{"formula": "chalcopyrite GaAgS2(110) surface", "sg": "I-42d", "case": "5.9 Å thick film", "xc": "LDA", "calculated band gap [eV]": 1.64, "expt.": "bulk GaAgS2 (I-42d): band gap = 2.7 eV (300 K, thermal gap)"}